DFT results

compound  space group  system  theory  remark  result
UO₃  Pm-3m  oxygen-site vacancy (V_O)  DD-RSH-CAM  further charges may be stable; The perfect crystal gains by a distortion that a defect or a carrier set off in another calculation, so it is probably unstable at 0 K, and these numbers are for the undistorted form  transition level ε(2+/+) measured from the VBM 0.08 eV; transition level ε(2+/+) measured down from the CBM 4.45 eV; transition level ε(+/0) measured from the VBM 3.68 eV; transition level ε(+/0) measured down from the CBM 0.85 eV
Na2BeB2O5  C2/c  B on Be's site, in the growth that favours it most  r2SCAN with HSE06 band edges  -  formation energy ΔE_f with the Fermi level at the center of the bandgap -0.38 eV
ZrNi₂P₂  I4/mmm  (101) surface, top layer Ni, then P  r2SCAN  -  work function 4.61 eV
InAsSe₃  Cmc2₁  iron incorporated on the arsenic sublattice (Fe_As)  r2SCAN+rVV10 with HSE06 band edges  -  no. of unpaired electrons for defect charge 0 5; no. of unpaired electrons for defect charge -1 4
zinc-blende BAs  -  diffusion of boron-site zinc via boron vacancies, q = -4  HSE06  The guest and the vacancy have formal charges of one sign, so they may repel, and be kept together only by the definition; In r2SCAN a form with the empty site further from the guest, or the host further rearranged, lies up to 0.2 eV below the lowest compact form; The r2SCAN search in 216 sites also met a path whose top is at only about 3.1 eV  3D migration barrier 3.96 eV; highest solute-jump saddle-point energy E_sp 1.42 eV
defect chalcopyrite HgAl₂Se₄  I-4  mercury antisite on the aluminum site (Hg_Al), Wyckoff position 2b at (0, 0, 0.5)  HSE06  further charges may be stable  transition level ε(3+/+) measured from the VBM 0.38 eV; transition level ε(3+/+) measured down from the CBM 2.03 eV; transition level ε(+/-) measured from the VBM 0.65 eV; transition level ε(+/-) measured down from the CBM 1.76 eV
Sb₂TeSe₂  R3m  antimony-site vacancy (V_Sb), 3a site (0, 0, 0.21), most favorable growth conditions for the defect  r2SCAN+rVV10 with HSE06 band edges  -  charge-state +1 formation energy (E_F at the VB maximum) 1.40 eV; charge-state 0 formation energy (E_F at the VB maximum) 0.82 eV; charge-state -1 formation energy (E_F at the VB maximum) 0.82 eV; charge-state -2 formation energy (E_F at the VB maximum) 0.82 eV; charge-state -3 formation energy (E_F at the VB maximum) 0.84 eV
3R beta-CuSCN  R3m  interstitial Cu  HSE06  -  transition level ε(2-/3-) measured from the VBM 3.33 eV; transition level ε(2-/3-) measured down from the CBM 0.10 eV
ZnInGaO4  R3m  N on O's site, site 3a at 0 0 0.1, in the growth that favours it most  r2SCAN with HSE06 band edges  -  charge-state +1 formation energy (E_F at the VB maximum) 1.55 eV; charge-state 0 formation energy (E_F at the VB maximum) 2.06 eV; charge-state -1 formation energy (E_F at the VB maximum) 4.45 eV
Zr3Ga2  P4/mbm  (110) surface, ending in half a plane of Zr over Zr  r2SCAN  -  work function 3.25 eV
Ti₂Se₉  P-1  (01-1) surface, top layer 3 Se, then Se, from the bulk band edges  HSE06  -  VBM depth below vacuum 5.74 eV
PrHo₃S₆  P2₁/m  hydrogen interstitial defect (Hᵢ), growth conditions most conducive to defect formation  r2SCAN with HSE06 band edges  -  charge-state +1 formation energy (E_F at the VB maximum) 0.17 eV; charge-state -1 formation energy (E_F at the VB maximum) 3.05 eV
polar orthorhombic HfO₂  Pca2₁  molybdenum incorporated on the hafnium sublattice (Mo_Hf)  DD-RSH-CAM  further charges may be stable  transition level ε(2+/+) measured from the VBM 2.64 eV; transition level ε(2+/+) measured down from the CBM 4.55 eV; transition level ε(+/0) measured from the VBM 2.85 eV; transition level ε(+/0) measured down from the CBM 4.33 eV; transition level ε(0/-) measured from the VBM 4.21 eV; transition level ε(0/-) measured down from the CBM 2.98 eV
SrCa5S6  C2/m  Cl on S's site, site 8j at 0.24 0.33 0.75, in the growth that favours it most  r2SCAN with HSE06 band edges  further charges may be stable  formation energy ΔE_f with the Fermi level at the center of the bandgap -1.34 eV
FeF₃  Pm-3m  (110) surface, top layer a half-occupied layer of FeF, then 2 F, from the bulk band edges  r2SCAN+U  -  electron affinity χ 6.54 eV
β-ThCl₄  -  oxygen incorporated on the chlorine sublattice (O_Cl)  r2SCAN+rVV10 with HSE06 band edges  -  transition level ε(+/-) measured from the VBM 0.97 eV; transition level ε(+/-) measured down from the CBM 4.34 eV